Computed values

* Ti2Co2Pd in P4/mbm, (100) face, 13.5 Å film: BEEF-vdW (remark: doubtful: it includes the strain energy of another functional's geometry) E_surf 2.09 J/m^2
* RuCo4Ni in Amm2: r2SCAN meta-GGA (remark: doubtful) V/N 11.3 Å3/atom
* Mn3Sn in P6_3/mmc, (0001) face, 6.4 Å film: DFT-LDA net magnetization 1.19 Bohr magnetons per atom
* Zr2SiAsTe2 in P-4m2: DFT-LDA average DOS within approximately ±0.4 eV of the Fermi level 0.293 states/eV per atom
* YbNiGa in Pnma, (001) face, 3.7 Å film: HSE06 hybrid DFT average DOS within approximately ±0.2 eV of the Fermi level 0.556 states/eV per atom
* PbBrI in Pnma, (110) surface, 10.0 Å film: HSEsol calculated smallest direct gap 3.424 eV
* Ga3Al2P3Sb2 in Imm2, (100) surface, 4.0 Å film: HSE06 hybrid DFT nearest-neighbor distance averaged over all atoms 2.360 angstrom, slab thickness d between the centres of the outermost atoms 3.016 angstrom, closest atom–atom distance 2.287 angstrom
* SrLa3Pd4As4 in C2/m: HSE06 hybrid DFT V/N 22.6 Å3/atom